{"compound": "Ni6GaSi", "space_group": "P4/mmm", "system": "Pt substituting for Ni (next to 8 Ni and 4 Si), 8.33% Pt-doped", "method": "RPBE", "net μ_spin per cell [μB]": 1.943, "maximum local spin moment [μB]": 0.184}
{"compound": "V2AlC MAX phase", "space_group": "P63/mmc", "system": "Zn substituting for Al, 1 in 8", "method": "r2SCAN", "lattice constant a [angstrom]": 2.884, "c lattice constant [angstrom]": 13.13, "mean distance between the dopant and its 12 nearest neighbours [angstrom]": 2.804, "relative change in mean atomic volume [%]": 0.043}